Computed values

Within r²SCAN shifted to the HSE06 gap, M-fergusonite TmNbO₄ is found to have a refractive index n (λ → ∞) of 2.10, an electronic part of the relative permittivity (εel) of 4.43, a n at 589 nm of 2.15, a static electronic birefringence of 0.116, a birefringence at a wavelength of 589 nm of 0.126 and an Abbe number of 37.